When an O atom (bonded to 1 In and 2 Ga; 2.93 Å from the defect) at an O vacancy (charge 0; the missing O was bonded to 1 In and 2 Ga; nearest metals Ga at 1.2 Å, In at 2.2 Å, Ga at 2.6 Å, Ga at 2.8 Å and Ga at 3.5 Å) in amorphous InGaO_x (In/Ga = 1/2) is calculated with HSE06 on r2SCAN geometries (remark: such values missed their lab check; a learned potential made the glass), the oxygen-17 quadrupolar coupling C_Q is 5.25 MHz.
We ran ωB97M(2) with measured sublimation enthalpies on the reaction Ru(C2H5)Cp(CO)2(g) + 5/2 HCHO(g) → Ru(s) + 7/2 C2H2(g) + 9/2 CO(g) + 4 H2(g) (remark: the same calculation in ωB97M-V missed its lab check) and found that its change in enthalpy on reaction, ΔH, at 298 K is 8.88 eV.
We ran LAK on r2SCAN geometries on an O atom (bonded to 3 Ga; 2.35 Å from the defect) at an O vacancy with one H 2.6 Å away (charge -1; as H on metal; the missing O was bonded to 4 Ga; the metals nearest to the vacant site are Ga at 1.5 Å, Ga at 1.8 Å, Ga at 2.3 Å, Ga at 2.3 Å and Ga at 3.3 Å) in Ga<sub>2</sub>O<sub>3</sub> (amorphous) (remark: such values missed their lab check; a learned potential made the glass; metals trap two of the electrons) and found that its oxygen-17 quadrupolar coupling C_Q is -4.30 MHz.
When the etch step (*N)2(*NH)SiCl + HF(g) + H2O(g) → (*N)2(*NH)SiF + HCl(g) + H2O(g) (HF replacing Cl, with H2O as the proton's relay) on β-Si<sub>3</sub>N<sub>4</sub>(0001) with a mixed termination of 6.0 NH and 6.0 Cl per nm² (1.50 nm² supercell) is calculated with HSE06-D3(BJ)//r2SCAN+rVV10 (remark: not checked against measurements), the total adsorption energy of the two co-adsorbed reactants (negative for exothermic adsorption) is -0.63 eV, the reaction energy ΔE<sub>r</sub> (free reactants → free products) is -0.46 eV, the final-state energy relative to the separated reactants (products still adsorbed) is -1.13 eV and the combined desorption energy of the two volatile products is 0.68 eV.
When a single Cu adatom at a close-packed step of Nb(110) is calculated with transition-state theory on r2SCAN+rVV10 with PBEsol's prefactor (remark: this method missed its lab check on barriers; the program warned about an electronic state; the slab's magnetism may be an artefact; the prefactor is assumed, and may be tenfold off), the step-edge exchange rate per path for adatom descent at 25 °C is 1.4 s⁻¹, the step-edge exchange rate per path for adatom descent at 100 °C is 350 s⁻¹, the step-edge exchange rate per path for adatom descent at 250 °C is 190000 s⁻¹ and the step-edge exchange rate per path for adatom descent at 400 °C is 6.4e+06 s⁻¹.
We ran scalar-relativistic Hartree-Fock on a two-atom system of uncharged Re and Os in free space (lowest-lying state found, measured from the free-atom dissociation limit) (remark: not checked against measurements; lacks spin-orbit coupling, which matters here) and found that its interatomic potential at 1.8 Å is 7.064 eV and its interatomic potential at 2 Å is 3.584 eV.
We ran DFT-r2SCAN on an O atom (bonded to 1 In, 1 Ga and 1 Zn; 3.35 Å from the defect) at an O vacancy with one H 2.1 Å away (charge -1; as H on metal; the missing O was bonded to 1 Ga and 2 Zn; the metals nearest to the vacant site are Zn at 1.4 Å, Ga at 1.6 Å, Zn at 2.8 Å, Zn at 3.4 Å and Zn at 3.6 Å) in InGaZnO<sub>4</sub> (amorphous) (remark: such values missed their lab check; a learned potential made the glass; metals trap two of the electrons, and in HSE06 such forms are almost never as stable as charge +1) and found that its oxygen-17 quadrupolar coupling C_Q is 4.64 MHz and its quadrupolar asymmetry is 0.66.
We ran optB86b-vdW on r2SCAN geometries on a vanadium interstitial in Mo<sub>2</sub>N (dimolybdenum nitride) [I4<sub>1</sub>/amd] (remark: not checked against measurements; the host's order may not be its lowest; the perfect host can distort, which makes this less sure) and found that its heat of solution of V from bulk vanadium is 4.54 eV.
When the reaction AlH(CH3)2* → Al(CH3)2* + H* on Al-terminated NiAl(100) is calculated with rev-vdW-DF2 (remark: this method puts whole depositions too far uphill), the reaction energy E<sub>rxn</sub>, non-interacting separate adsorbates is -0.11 eV.
We ran DFT-r2SCAN on He<sub>i</sub> migration in Pd<sub>2</sub>Si (dipalladium silicide) [P-62m] (at the energy maximum along the (001) in-plane migration path, He 3-fold coordinated by Pd) (remark: rough, from a coarse k-mesh) and found that its defect relaxation volume is 11.9 Å³.
When a Si atom (bonded to 1 B at 2.07 Å and 3 Si at 2.36 to 2.40 Å; bonded to the added B; 0.8 Å into the Si from the interface) at a Si dangling bond (backed by two O and one Si) with B in place of the Si (charge 0; 1.0 Å into the amorphous SiO2 from the interface) in a stack of SiO2 on Si(110) is calculated with PBEsol ΔSCF on HSE06 geometries (remark: atoms' shifts narrowly missed their lab check; one small model of the interface; the frozen core made Si's shifts 12% too large in test molecules), the change in the same atom's Si 2p binding energy on introducing the defect is 0.06 eV, the initial-state part of the defect-induced Si 2p BE shift (same atom, with vs. without the defect) is 0.02 eV and the ΔE<sub>B</sub>^final(Si 2p), screening term only, vs. the same atom without the defect is 0.04 eV.
When the TiN/Al<sub>0.67</sub>Sc<sub>0.33</sub>N/TiN stack in short circuit ((0001)-oriented wurtzite film, Ti-terminated (111) electrodes) (8 cation planes thick, ordered alloy with zigzag chains of the rarer cation, rock-salt TiN strained to fit the film, single domain, with Y in place of all the outermost cations at its top interface, polarized toward the top interface) is calculated with TASK on r2SCAN+rVV10 geometries (remark: the same calculation in HSE06 missed its lab check; the electrode is strained by up to 5.6%; an interface reacted), the electron injection barrier at the electrode from which the polarization points away is 0.99 eV, the Φ<sub>n</sub> (P pointing toward the interface) is 1.31 eV, the φ<sub>Bp</sub> at the interface where P points from the electrode into the film is 3.02 eV and the depth of the valence-band maximum below the electrode Fermi level (P toward the interface) is 2.70 eV.
When a regular C-C bond with an additional N near the polar 4H-SiC/SiO<sub>2</sub> interface (model 4) (1.1 Å deep in 4H-SiC, interface 1, Si-face (0001) 4H-SiC/SiO<sub>2</sub>) is calculated with TASK (remark: one site in one model; the passivant doesn't stay bonded at the defect; the defect moves or rebonds away from this site; includes a wider rearrangement of the stack; the same calculation in HSE06 missed its lab check), the E(+1/0) − E<sub>V</sub> in terms of the 4H-SiC valence band edge is 1.27 eV and the E(0/-1) − E<sub>V</sub> in terms of the 4H-SiC valence band edge is 2.27 eV.
We ran DFT-r2SCAN on a V_O + NH complex near the a-SiO<sub>2</sub>/a-InGaZnO<sub>4</sub> interface (3.3 Å from interface 1 on the amorphous InGaZnO<sub>4</sub> side) (remark: one site in one model; shallow levels aren't counted; the passivant doesn't stay bonded at the defect; includes a wider rearrangement of the stack; a more oxidized form may be more stable; its depth differs with its charge) and found that its lowest-formation-energy charge state with the Fermi level at the valence band edge of amorphous InGaZnO<sub>4</sub> is 6 e.
We ran r2SCAN on HSE06 geometries on the aluminum–vacancy complex (Al<sub>Si</sub>–V<sub>C</sub>) in β-carborundum (3C polytype, charge 0, spin 1/2, about Cs symmetry, nucleus: C with 4 Si at 1.86 to 1.89 Å, 4.88 Å from the atom with the most spin, mean of 2 alike) (remark: in a test radical the isotropic part was over 25% off the all-electron value) and found that its isotropic ¹³C hyperfine coupling constant is 29.8 MHz and its b(¹³C) (where A∥ = a + 2b) is 3.46 MHz.
We ran DFT-r2SCAN on a Zn atom (bonded to 4 O; 3.45 Å from the defect) at an O vacancy holding two H (charge 0; as two H on metals; the missing O was bonded to 3 In and 1 Zn; nearest metals Zn at 2.3 Å, In at 2.3 Å, In at 2.4 Å, In at 2.5 Å and In at 3.0 Å) in amorphous In-Ga-Zn oxide (In:Ga:Zn = 1:3:6) (remark: not checked against measurements; a learned potential made the glass; with the core hole its sign may differ) and found that its Zn 1s binding energy shift in the initial-state approximation, relative to the Zn mean in the pristine film is 0.17 eV and its ΔE<sub>B</sub>(Zn 1s, initial state) with respect to the same site in the defect-free cell is -0.07 eV.
We ran DFT-PBEsol on a single Na adatom on the Rh(100) surface (remark: the same calculation in r2SCAN+rVV10 missed its lab check on barriers) and found that its hopping diffusion barrier E<sub>hop</sub> along the lowest-barrier direction is 0.117 eV.
When substitutional Zn on an Hf site near the amorphous HfO<sub>2</sub>/amorphous InGa<sub>3</sub>Zn<sub>2</sub>O<sub>8</sub> interface (at a depth of 5.6 Å in amorphous HfO<sub>2</sub> from interface 2, 7-fold coordinated by O) is calculated with DFT-HSE06 (remark: one site in one model; a metastable level; includes a wider rearrangement of the stack; involves a charge at which the stack's own anions bond to each other; not converged with the cell's size; this method missed its lab check), the thermodynamic charge-state transition energy (0/-1) measured from the valence band top of amorphous InGa<sub>3</sub>Zn<sub>2</sub>O<sub>8</sub> is 1.57 eV, the E<sub>C</sub> − E<sub>t</sub> (0/-1, a-InGa<sub>3</sub>Zn<sub>2</sub>O<sub>8</sub>) is 1.30 eV, the thermodynamic charge-state transition energy (0/-1) measured from the valence band top of amorphous HfO<sub>2</sub> is 1.46 eV and the E<sub>C</sub> − E<sub>t</sub> (0/-1, a-HfO<sub>2</sub>) is 4.09 eV.
When anatase TiO2 (I41/amd) with H on 0.781% of the O sites (4.6×10²⁰ cm⁻³) (periodic array of neutral dopants, at the undoped r2SCAN lattice, no spin-orbit coupling) is calculated with TASK on r2SCAN geometries (remark: the same calculation in HSE06 missed its lab check), the calculated energy gap change of the dopant-free host with an equal number of excess electrons in a homogeneous neutralizing background is 0.027 eV, the m*<sub>opt</sub> (undoped host + jellium, same electron concentration) is 0.812 m0 and the Drude plasma frequency of the pristine host with the same electron concentration and a uniform compensating background is 0.881 eV.
We ran r2SCAN+rVV10 on the reaction O-Sb(OEt)2* + Se(SiMe3)2 → O-Sb(OEt)(Se(SiMe3))* + SiMe3(OEt) (ligand swap with a co-reactant; following O-H* + Sb(OEt)3 → O-Sb(OEt)2* + EtOH; the grafted Sb is bonded to one O of the surface) on hydroxylated (101) surface of α-cristobalite SiO<sub>2</sub>, 4.9 OH nm⁻², all single silanols (surface cell area 1.63 nm²) and found that its new Sb-Se bond length in the product is 2.54 Å.
We ran DFT-r2SCAN on cleavage on the (01-12) plane of LiTaO3 [R3c] (LiNbO3-type structure, cut between atomic planes 1.03 Å apart, with Li outermost on one side and O on the other) (remark: on a k-mesh that may miss the band edges) and found that its calculated energy gap E<sub>g</sub> with the separation across the cleavage plane rigidly increased by 1.4 Å is 1.47 eV, its calculated energy gap E<sub>g</sub> with the separation across the cleavage plane rigidly increased by 1.9 Å is 0.81 eV, its calculated energy gap E<sub>g</sub> with the separation across the cleavage plane rigidly increased by 2.6 Å is 0.19 eV and its calculated energy gap E<sub>g</sub> with the separation across the cleavage plane rigidly increased by 3.6 Å is 0.08 eV.
When a Si atom (in Cl3Si; bonded to 3 Cl, and to O of the surface) of reacted SiCl4 (split into Cl3Si (on Hf and O) and Cl (on Hf)) on pristine monoclinic HfO<sub>2</sub>(001) (θ = 0.95 nm⁻²) is calculated with PBEsol ΔSCF on r2SCAN+rVV10 geometries (remark: not checked against measurements; the surface is metastable, as it has a lower form; includes a rearrangement of the slab; other products may be lower), the Si 2p3/2 XPS peak shift in binding energy, referenced to Si with 4 bonded Cl neighbours in SiCl<sub>4</sub> vapour is -1.08 eV.
We ran DFT-HSE06 on the lanthanum–vacancy complex (La<sub>Zr</sub>–V<sub>O</sub>) in monoclinic zirconium(IV) oxide [P2<sub>1</sub>/c] (charge +2, spin 1/2, on the O site with 3 Zr at a mean 2.09 Å, about C1 symmetry, nucleus: La with 7 O at 2.24 to 3.00 Å, part of the defect, 3.29 Å from the atom with the most spin) and found that its spin density integrated over the atom's Voronoi cell is -0.003 electrons, its atomic d spin population ρ<sub>d</sub> (PAW sphere) is -0.001 electrons and its atomic f spin population ρ<sub>f</sub> (PAW sphere) is -0.001 electrons.
When an O atom (bonded to 2 In and 2 Zn; 3.38 Å from the defect) at an O vacancy (charge +2; the missing O was bonded to 3 In and 1 Zn; nearest metals In at 2.0 Å, Zn at 2.3 Å, In at 2.4 Å, In at 2.7 Å and In at 3.5 Å) in amorphous InZnO_x (In/Zn = 1/3) is calculated with DFT-r2SCAN (remark: such values missed their lab check; a learned potential made the glass; includes a lasting rearrangement of the glass), the oxygen-17 quadrupolar coupling C_Q is 3.18 MHz and the quadrupolar asymmetry is 0.12.